{"formula": "initially clean Rh(111) after adsorption of 12.1 I atoms per nm²", "case": "simulation cell with a 0.75 nm² cross-section parallel to the surface", "xc": "r2SCAN+rVV10", "remark": "a rebuilt layer, which a real surface needn't reach; from a provisional projection; r2SCAN+rVV10's magnetism here may be an artefact", "pre-modification mean ICOHP of the Rh-Rh back bonds that survive, at surface Rh that becomes bonded to 1 added I [eV]": -1.27, "⟨ICOHP⟩ of intact Rh–Rh backbonds, after modification, surface Rh with 1 added I [eV]": -1.24}